With DFT-r2SCAN, we obtain for CdPbAsSb (I2_12_12_1, #24) a DOS near E_F (about ±0.2 eV) of 0.081 states/eV per atom.

Calculations on Nb5Pt2 (I4/mmm, #139) with DFT (LDA) yield a DOS near E_F (about ±0.2 eV) of 0.942 states/eV per atom.